Computed values

We ran PET-MAD-S 1.6 (machine-learned potential) on AgAuLa2Mg4 (Amm2, orthorhombic) ((010) biaxial strain, ε = +3.6%) and found that its elastic strain energy is 9.169 meV per atom and its mean in-plane stress (negative in compression) is 1.356 GPa.
When Al2YLaO6 (Imm2, orthorhombic) (-1.6% uniaxial deformation along [100]) is calculated with DFT (r2SCAN), the elastic strain energy is 3.188 meV per atom and the axial stress under uniaxial loading (tensile positive) is -5.858 GPa.
We ran DFT (PBEsol) on Cd6S2SeTe3 (Cm, monoclinic) (+2% biaxial strain parallel to (001), zero out-of-plane strain) and found that its elastic strain energy is 7.293 meV per atom and its mean in-plane stress (negative in compression) is 1.949 GPa.
We ran DFT (r2SCAN) on SnPbMgTe3 (P3m1, trigonal) (-3% uniaxial deformation along [0001]) and found that its elastic strain energy is 4.370 meV per atom and its axial stress under uniaxial loading (tensile positive) is -1.440 GPa.
When NiCuO2 (I4122, tetragonal) (+3% biaxial strain parallel to (100), zero out-of-plane strain) is calculated with DFT (r2SCAN) (remark: doubtful), the elastic strain energy is 25.21 meV per atom.
We ran MACE-MPA-0 (machine-learned potential) on Fe4B3 (C2/c, monoclinic) (strained +1.5% in shear between [001] and [010]) and found that its elastic strain energy is 0.762 meV per atom and its shear stress component is 1.913 GPa.
We ran MACE-MPA-0 (machine-learned potential) on AlPt7 (Fm-3m, cubic) (+2% uniaxial deformation along [111]) and found that its elastic strain energy is 4.559 meV per atom and its axial stress under uniaxial loading (tensile positive) is 4.706 GPa.
We ran EAM (force field) on AuW3 (Pm-3n, cubic) (-1.6% uniaxial deformation along [111]) and found that its elastic strain energy is 3.890 meV per atom and its axial stress under uniaxial loading (tensile positive) is -4.521 GPa.
We ran PET-OMat-S (machine-learned potential) on ZrTa2Fe3 (P4/mmm) (-1.2% biaxial strain in the (001) plane) and found that its elastic strain energy is 3.929 meV per atom and its mean in-plane stress (negative in compression) is -3.525 GPa.
We ran SevenNet-0 (machine-learned potential) on Ni4PtCoW6 (Amm2, orthorhombic) ((100) biaxial strain, ε = -4.5%) and found that its elastic strain energy is 70.28 meV per atom and its mean in-plane stress (negative in compression) is -18.91 GPa.
When Ca2SnO4 (Pbam) (+1.5% biaxial strain in the (010) plane) is calculated with PET-MAD-S 1.6 (machine-learned potential), the elastic strain energy is 3.897 meV per atom and the mean in-plane stress (negative in compression) is 3.150 GPa.
When Sc5Sb4Se (I4/m, tetragonal) (-0.75% uniaxial deformation along [100]) is calculated with PET-OMAD-S (machine-learned potential), the elastic strain energy is 0.504 meV per atom and the axial stress under uniaxial loading (tensile positive) is -0.914 GPa.
We ran PET-OMat-S (machine-learned potential) on anticotunnite Mg2Si (+0.8% uniaxial deformation along [001]) and found that its elastic strain energy is 0.412 meV per atom and its axial stress under uniaxial loading (tensile positive) is 0.814 GPa.
When NbTi5 (Amm2, orthorhombic) (-2% uniaxial deformation along [001]) is calculated with SevenNet-0 (machine-learned potential) (remark: doubtful), the elastic strain energy is 0.593 meV per atom and the axial stress under uniaxial loading (tensile positive) is -0.523 GPa.
We ran PET-OMat-S+D3(BJ) (machine-learned potential) on alpha-Sb2Te3 (strained +2.4% in shear between [11-20] and [1-100]) and found that its elastic strain energy is 1.236 meV per atom and its shear stress component is 0.510 GPa.
We ran revTPSS on rock-salt YN (Fm-3m) (-1.5% biaxial strain in the (111) plane, other dimensions held) and found that its elastic strain energy is 9.188 meV per atom and its mean in-plane stress (negative in compression) is -6.567 GPa.